{"formula": "Mg3RhAl3Si2", "sg": "P-62m", "case": "(10-10) surface, 5.8 Å film", "xc": "r²SCAN", "average nearest-neighbour interatomic distance [Å]": 2.592, "film thickness (nucleus to nucleus) [Å]": 4.364, "closest atom–atom distance [Å]": 2.502}
{"formula": "plumboselite (Pb3SeO5)", "sg": "Cmc21", "case": "sheet, 2 layers", "xc": "HISS", "electron affinity (EA) [eV]": 2.04}